Calculated properties

When vanadium at a substitutional site in diamond (C) (defect conc. 1E20/cm3, q = -1, 2 unpaired e⁻, excl. free-carrier scattering) is calculated with HSE06 (partly with r2SCAN force constants) + T-matrix and Boltzmann transport (remark: the same calculation in r2SCAN missed its lab check on dopants that give free carriers; leaves out scattering by the defect's spin or reorientation; from a small supercell, whose images affect the defect strongly), the average phonon-defect relaxation rate 1/τ at 4 THz, force-constant change only is 0.61 ns⁻¹, the average phonon-defect relaxation rate 1/τ at 6 THz, force-constant change only is 3.6 ns⁻¹, the average phonon-defect relaxation rate 1/τ at 8 THz, force-constant change only is 17 ns⁻¹, the average phonon-defect relaxation rate 1/τ at 12 THz, force-constant change only is 340 ns⁻¹, the average phonon-defect relaxation rate 1/τ at 16 THz, force-constant change only is 180 ns⁻¹ and the average phonon-defect relaxation rate 1/τ at 24 THz, force-constant change only is 120 ns⁻¹.
We ran r2SCAN + T-matrix and Boltzmann transport on Ni_i in 3C-CSi (neutral defects at 1e20 cm⁻³) (remark: this method missed its lab check) and found that its average phonon-defect relaxation rate 1/τ at 2 THz, force-constant change only is 0.084 ns⁻¹, its average phonon-defect relaxation rate 1/τ at 3 THz, force-constant change only is 0.47 ns⁻¹, its average phonon-defect relaxation rate 1/τ at 4 THz, force-constant change only is 1.7 ns⁻¹, its average phonon-defect relaxation rate 1/τ at 6 THz, force-constant change only is 11 ns⁻¹, its average phonon-defect relaxation rate 1/τ at 8 THz, force-constant change only is 45 ns⁻¹ and its average phonon-defect relaxation rate 1/τ at 12 THz, force-constant change only is 50 ns⁻¹.
We ran HSE06 (partly with r2SCAN force constants) + T-matrix and Boltzmann transport on Au_Ga in beta-Ga2O3 (C2/m) (q = +2 defects on Ga(oct) sites at 1E20/cm³, excl. free-carrier scattering) (remark: the same calculation in r2SCAN missed its lab check on dopants that give free carriers; the defect's scattering is probably a little low; the longest shear waves are probably too slow) and found that its average phonon-defect relaxation rate 1/τ at 1 THz, force-constant change only is 0.22 ns⁻¹.
We ran PBEsol (partly with r2SCAN force constants) + T-matrix and Boltzmann transport on Cu_Ga in zinc blende AsGa (charge state -2, free-carrier scattering neglected, defect concentration 1 × 10²⁰ cm⁻³) (remark: the same calculation in r2SCAN missed its lab check on dopants that give free carriers; the defect's scattering is probably a little low; the change in the bonds probably reaches beyond the atoms calculated) and found that its average phonon-defect relaxation rate 1/τ at 0.5 THz, force-constant change only is 0.013 ns⁻¹, its average phonon-defect relaxation rate 1/τ at 1 THz, force-constant change only is 0.29 ns⁻¹, its average phonon-defect relaxation rate 1/τ at 1.5 THz, force-constant change only is 3.5 ns⁻¹, its average phonon-defect relaxation rate 1/τ at 2 THz, force-constant change only is 16 ns⁻¹, its average phonon-defect relaxation rate 1/τ at 3 THz, force-constant change only is 33 ns⁻¹ and its average phonon-defect relaxation rate 1/τ at 4 THz, force-constant change only is 2.3 ns⁻¹.
When Ni_i in diamond-cubic Ge (Fd-3m) (neutral defects at 1e20 cm⁻³) is calculated with HSE06 (partly with r2SCAN force constants) + T-matrix and Boltzmann transport (remark: the same calculation in r2SCAN missed its lab check; rough, as an atom is too loosely held to be harmonic), the average phonon-defect relaxation rate 1/τ at 0.5 THz, force-constant change only is 0.0064 ns⁻¹, the average phonon-defect relaxation rate 1/τ at 1 THz, force-constant change only is 0.12 ns⁻¹, the average phonon-defect relaxation rate 1/τ at 1.5 THz, force-constant change only is 1.1 ns⁻¹, the average phonon-defect relaxation rate 1/τ at 2 THz, force-constant change only is 24 ns⁻¹, the average phonon-defect relaxation rate 1/τ at 3 THz, force-constant change only is 44 ns⁻¹ and the average phonon-defect relaxation rate 1/τ at 4 THz, force-constant change only is 12 ns⁻¹.
When S_O in GaInO4Zn (R3m) (ordered configuration, O site (1 Ga, 3 Zn neighbors), charge state q = 0, n_def = 1 × 10²⁰ cm⁻³) is calculated with r2SCAN + T-matrix and Boltzmann transport (remark: this method missed its lab check; the real, disordered material conducts heat much less well), the average phonon-defect relaxation rate 1/τ at 0.5 THz, force-constant change only is 0.0043 ns⁻¹, the average phonon-defect relaxation rate 1/τ at 1 THz, force-constant change only is 0.081 ns⁻¹, the average phonon-defect relaxation rate 1/τ at 1.5 THz, force-constant change only is 0.64 ns⁻¹, the average phonon-defect relaxation rate 1/τ at 2 THz, force-constant change only is 4.9 ns⁻¹, the average phonon-defect relaxation rate 1/τ at 3 THz, force-constant change only is 45 ns⁻¹ and the average phonon-defect relaxation rate 1/τ at 4 THz, force-constant change only is 36 ns⁻¹.
We ran r2SCAN + T-matrix and Boltzmann transport on Sn on B's site in BN (F-43m) (charge +1, no free-carrier scattering, 1e20 defects/cm³) (remark: this method missed its lab check on dopants that give free carriers; the defect's scattering is probably a little low) and found that its average phonon-defect relaxation rate 1/τ at 3 THz, force-constant change only is 0.16 ns⁻¹, its average phonon-defect relaxation rate 1/τ at 4 THz, force-constant change only is 0.54 ns⁻¹, its average phonon-defect relaxation rate 1/τ at 6 THz, force-constant change only is 3.5 ns⁻¹, its average phonon-defect relaxation rate 1/τ at 8 THz, force-constant change only is 16 ns⁻¹, its average phonon-defect relaxation rate 1/τ at 12 THz, force-constant change only is 170 ns⁻¹ and its average phonon-defect relaxation rate 1/τ at 16 THz, force-constant change only is 130 ns⁻¹.
When Sr on Al's site in wurtzite AlN (P63mc) (charge -1, no free-carrier scattering, 1e20 defects/cm³) is calculated with r2SCAN + T-matrix and Boltzmann transport (remark: this method missed its lab check on dopants that give free carriers; the defect's scattering is probably a little low), the average phonon-defect relaxation rate 1/τ at 2 THz, force-constant change only is 1.5 ns⁻¹, the average phonon-defect relaxation rate 1/τ at 3 THz, force-constant change only is 13 ns⁻¹, the average phonon-defect relaxation rate 1/τ at 4 THz, force-constant change only is 140 ns⁻¹, the average phonon-defect relaxation rate 1/τ at 6 THz, force-constant change only is 170 ns⁻¹, the average phonon-defect relaxation rate 1/τ at 8 THz, force-constant change only is 110 ns⁻¹ and the average phonon-defect relaxation rate 1/τ at 12 THz, force-constant change only is 60 ns⁻¹.